Simulation summary

| Compound | Symmetry | Case | Functional | Remark | Result |
|---|---|---|---|---|---|
| MnPtAl | P63/mmc, #194 | - | time-dependent r2SCAN | - | main peak of electron energy loss by TDDFT 21.3 eV |
| InAl2Sb3 | Cc | - | r2SCANh | - | energy of formation -0.30 eV/atom |
| CaRuRhSi2 | I-4m2, #119 | - | r2SCAN, Reuss's bound at 300 K | - | Reuss bulk modulus at 300 K by r2SCAN 118.6 GPa |
| V3P | P42/n, #86 | - | r2SCAN meta-GGA | - | shear modulus 99 GPa; Young's modulus 257 GPa |
| Cu2ZnSiTe2S2 | P1 | temperature: 300 | r2SCAN+rVV10 | - | lattice thermal conductivity along c at 300 K by the Boltzmann equation in r2SCAN 5.92 W/(m K) |
| ScIn3S6 | R3, #146 | - | the Bethe-Salpeter equation for an X-ray absorption spectrum (on r2SCAN's bands) | at one of S's 2 sites | cross-section at the first peak of the S K edge by the Bethe-Salpeter equation 0.19 Mb |
| AgCuHgSnS4 | I-4, #82 | - | Boltzmann equation in r2SCAN | without scattering by electrons | ratio of the best direction's lattice thermal conductivity to the worst's at 300 K by the Boltzmann equation in r2SCAN 1.23; lattice thermal conductivity in its worst direction at 300 K by the Boltzmann equation in r2SCAN 0.86 W/(m K); mean lattice thermal conductivity in r2SCAN at 300 K 0.993 W/(m K) |
| Cu8Ga | I4/mmm | - | r2SCAN meta-GGA | - | bulk modulus 157 GPa |
| ordered MgSe0.75S0.25 | Pmm2, #25 | - | DD-r2SCANH with spin-orbit coupling | - | excess of the least direct gap over the band gap by DD-r2SCANH 0.00 eV |
| PbO | Cmcm | - | HSE06, on the structure from r2SCAN+rVV10 | - | electronic permittivity in HSE06 6.31 |
| beta-FeMoO4 | C2/m, #12 | - | PBEsol+U, on the structure from r2SCAN+U | - | electronic permittivity 4.39 |
| NiTeO3 | Pnma | gap: G0W0, wavelength: 248, period: 100, width: 30, height: 150 | r2SCAN+U with the gap of VASP's G₀W₀@r2SCAN, with independent particles | - | film's refractive index n at 248 nm 2.90; film's extinction coefficient k at 248 nm 0.34 |
| CuAl2AsSe2 | I-4m2, #119 | - | r2SCAN+rVV10 | - | lattice thermal conductivity along a at 300 K by the Boltzmann equation in r2SCAN 10.69 W/(m K); lattice thermal conductivity along b at 300 K by the Boltzmann equation in r2SCAN 10.69 W/(m K); lattice thermal conductivity along c at 300 K by the Boltzmann equation in r2SCAN 5.17 W/(m K); free path beyond which half of the heat is carried at 300 K by the Boltzmann equation in r2SCAN 87.4 nm; mean lattice thermal conductivity with one isotope of each element at 300 K by the Boltzmann equation in r2SCAN 8.99 W/(m K); share of the heat-carrying phonons' scattering that is by four-phonon collisions at 300 K by the Boltzmann equation in r2SCAN 18.0 % |
| Ti3AlC2 MAX phase | - | (0001) surface plane | r2SCAN+rVV10 | - | surface energy 2.31 J/m2 |
| SrZr5O11 | Cmcm | - | r2SCAN meta-GGA | - | energy of formation -3.64 eV/atom |
| Li2TiCl6 | P-31m | - | r2SCAN+rVV10, averaged at 300 K | - | mean hole mass 1.56 mₑ |
| Sc4RhAl3 | Im-3m | - | r2SCAN meta-GGA | - | volume 18.5 Å³/atom |
| CuIn2Se4 | I-4, #82 | - | Meep, on r2SCAN+rVV10 | - | wire-grid extinction ratio at 365 nm 12.5 dB; wire-grid transmittance at 365 nm 75 % |
| FeCrTeO6 | P42nm, #102 | temperature: 300 | Boltzmann equation in PET-OMat, on a structure that the potential relaxed and DFT didn't | - | mean width of the phonons, as a share of their frequency, at 300 K by the Boltzmann equation in a learned potential 0.84 %; share of the lattice thermal conductivity that is tunnelling between modes at 300 K by the Boltzmann equation in a learned potential 1.43 %; share of the heat-carrying phonons' scattering that is by four-phonon collisions at 300 K by the Boltzmann equation in a learned potential 2.9 %; free path beyond which half of the heat is carried at 300 K by the Boltzmann equation in a learned potential 83.5 nm |
| Ga3SiCN3 | Pm, #6 | - | the Bethe-Salpeter equation for an X-ray absorption spectrum (on r2SCAN's bands) | - | cross-section at the first peak of the C K edge by the Bethe-Salpeter equation 2.50 Mb |
| zincblende BePo | - | - | derived from AMSET without the carriers' screening of phonons (r2SCAN's bands fitted to HSE06's, with spin-orbit coupling), and from the phonons' Boltzmann equation (r2SCAN+rVV10) | - | peak figure of merit with electrons at 600 K for the lattice scaled from 300 K 0.0871 |
| A15 Zr3Au | - | - | r2SCAN+rVV10 | - | net moment 0.00 μB/atom |
| tetragonal PdS | - | - | r2SCAN meta-GGA | - | net moment 0.00 μB/atom |
| Y4ZnTe3 | Cmcm, #63 | wavelength: 633, thickness: 10 | r2SCAN+rVV10, from the optical spectrum | - | plasma energy of the free electrons 3.01 eV |
| Ba2NdAlO5 | P21, #4 | temperature: 300, mass of: Ba, mass: 40.0 | Boltzmann equation in r2SCAN, with Ba's mass set to 40 | - | mean lattice thermal conductivity at 300 K by the Boltzmann equation in r2SCAN, with one element's mass changed 1.14 W/(m K); lattice thermal conductivity in its best direction at 300 K by the Boltzmann equation in r2SCAN, with one element's mass changed 1.17 W/(m K); lattice thermal conductivity in its worst direction at 300 K by the Boltzmann equation in r2SCAN, with one element's mass changed 1.10 W/(m K); ratio of the best direction's lattice thermal conductivity to the worst's at 300 K by the Boltzmann equation in r2SCAN, with one element's mass changed 1.06; mean lattice thermal conductivity with one isotope of each element at 300 K by the Boltzmann equation in r2SCAN, with one element's mass changed 1.14 W/(m K); mean width of the phonons, as a share of their frequency, at 300 K by the Boltzmann equation in r2SCAN, with one element's mass changed 6.90 % |
| Al2CS | I-42d, #122 | temperature: 300, mass of: C, mass: 32.0 | Boltzmann equation in the hybrid HSE06, with C's mass set to 32 | - | share of the lattice thermal conductivity that is tunnelling between modes at 300 K by the Boltzmann equation in HSE06, with one element's mass changed 0.64 %; share of the heat-carrying phonons' scattering that is by four-phonon collisions at 300 K by the Boltzmann equation in HSE06, with one element's mass changed 4.6 %; free path beyond which half of the heat is carried at 300 K by the Boltzmann equation in HSE06, with one element's mass changed 107.0 nm; lattice thermal conductivity along a at 300 K by the Boltzmann equation in HSE06, with one element's mass changed 53.46 W/(m K); lattice thermal conductivity along b at 300 K by the Boltzmann equation in HSE06, with one element's mass changed 53.46 W/(m K); lattice thermal conductivity along c at 300 K by the Boltzmann equation in HSE06, with one element's mass changed 61.90 W/(m K) |
| La2Sb | I4/mmm, #139 | - | r2SCAN+rVV10, for the best-conducting or the mean polarisation | above a zero of ε1 at 2.02 eV that is too damped to count | energy of the lowest plasmon for the best-conducting or the mean polarisation 11.50 eV |
| ordered In0.4Ga0.6 | R-3m, #166 | - | r2SCAN meta-GGA | - | energy of formation 0.09 eV/atom |
| Ca2Sn3O8 | C2/m | - | r2SCAN+rVV10 | - | volume 13.7 Å³/atom |
| KTa2Te4 | C2/m, #12 | - | vdW-DF3-opt2 | - | net moment 0.00 μB/atom |
| Sr3GeO5 | I4cm, #108 | - | HSE06 hybrid DFT | - | calculated band gap 4.45 eV |
| Ti2SnO6 | Pbcn, #60 | temperature: 300, grain: 20 | HSE06 hybrid DFT | - | lattice thermal conductivity in its best direction at 300 K by the Boltzmann equation in HSE06 7.55 W/(m K); mean lattice thermal conductivity with one isotope of each element at 300 K by the Boltzmann equation in HSE06 6.60 W/(m K); share of the heat-carrying phonons' scattering that is by four-phonon collisions at 300 K by the Boltzmann equation in HSE06 5.1 %; free path beyond which half of the heat is carried at 300 K by the Boltzmann equation in HSE06 48.7 nm; lattice thermal conductivity along a at 300 K by the Boltzmann equation in HSE06 6.26 W/(m K); lattice thermal conductivity along b at 300 K by the Boltzmann equation in HSE06 5.73 W/(m K) |